DFT results

When AlSc₂YN₄ in #8 ((001) in-plane biaxial strain of +2%) is calculated with PBEsol, the longest Sc–neighbour distance in the first coordination sphere is 2.342 Å and the strain perpendicular to the (001) plane is -1.863 %.
When AlSc₃N₄ in #65 ((001) in-plane biaxial strain of +1.6%) is calculated with PBEsol, the longest Sc–neighbour distance in the first coordination sphere is 2.264 Å and the strain perpendicular to the (001) plane is -0.717 %.
We ran PBE on AlSc₂GaB₂N₆ in #8 (uniaxially strained by -2% along [100]) and found that its longest Sc–neighbour distance in the first coordination sphere is 2.582 Å and its mean ε_trans is 0.513 %.
When ScGe in Cmcm is calculated with PBEsol, the longest Sc–neighbour distance in the first coordination sphere is 3.013 Å.
When Sc2O3 in C2/m (-2.4% uniaxial strain along [001]) is calculated with r2SCAN, the longest Sc–neighbour distance in the first coordination sphere is 2.372 Å and the mean ε_trans is 0.548 %.
When Sc7InN8 in P2/m (at 6 GPa) is calculated with PBE, the longest Sc–neighbour distance in the first coordination sphere is 2.264 Å and the (V − V0)/V0 is -2.868 %.
We ran r2SCAN on Al₂GaSc₃N₆ in #38 ((100) in-plane biaxial strain of +2.4%) and found that its longest Sc–neighbour distance in the first coordination sphere is 2.268 Å and its strain perpendicular to the (100) plane is -1.716 %.
We ran PBEsol on InScSi₂O₇ in #5 ((001) in-plane biaxial strain of -2%) and found that its longest Sc–neighbour distance in the first coordination sphere is 2.136 Å and its strain perpendicular to the (001) plane is 2.180 %.